Computed values

With vdW-DF3-opt1, we obtain for a (110)-oriented surface of Zr-Mn-Rh compound Zr₄MnRh₃ (space group P4/mmm) (9.1 Å thick) (remark: doubtful) a mean density of states in a window of roughly ±0.2 eV centred on EF of 0.735 states/eV per atom.
Calculations on a (100)-oriented surface of vanadium ruthenium germanide (VRu₄Ge₃) (space group I4/mmm) (6.3 Å thick) with DFT-PBEsol yield a mean density of states in a window of roughly ±0.2 eV centred on EF of 0.567 states/eV per atom and a maximum local spin moment of 0.000 μ_B.